Computed values

Compound  Symmetry  Case  Theory  Orientationally averaged κph at room temperature from the BTE with HSE06 force constants [W/m·K]  Phonon thermal conductivity κph in the direction where it is lowest, from the Boltzmann equation with HSE06 at room temperature [W/m·K]  κL,max/κL,min at room temperature (HSE06, BTE)  Mean frequency-normalised phonon linewidth at room temperature from HSE06 Boltzmann transport [%]  Ratio of coherences' conductivity κC to total lattice thermal conductivity at room temperature (Boltzmann equation, HSE06) [%]
monoclinic Ba8In8O19  No. 8  temperature: 300  Boltzmann equation in the hybrid HSE06  1.70  1.52  1.24  4.59  29.52